compound	symmetry	theory	remark	mass per unit volume [g/cc]
orthorhombic InScSe$_{3}$	Cmc2$_{1}$	r2SCAN+rVV10	-	5.16
CuPd2F6	P42/mnm	r²SCAN	-	5.54
monoclinic CuLa$_{2}$O$_{6}$Ti	P2$_{1}$/c	r²SCAN	elastically unstable	6.54
tetragonal Cr$_{2}$La$_{3}$N$_{6}$	I4/mmm	r²SCAN	-	6.77